Calculated properties

Crystal, Symmetry, System, Theory, Remark, VBM depth below vacuum [eV]
monoclinic zinc tungstate, -, "(010) facet, 5.8 Å film", HSE06@PBE, -, 8.67
ordered WSe1.5S0.5, #8, "ultrathin sheet, 2 layers", r²SCAN, doubtful, 4.86
HfTiO4, I41md, "(110) surface, 9.4 Å film", GGA-PBE, -, 7.55
zinc thiogallate, #166, "ultrathin sheet, 1 layer", r2SCAN+D3(BJ), -, 5.48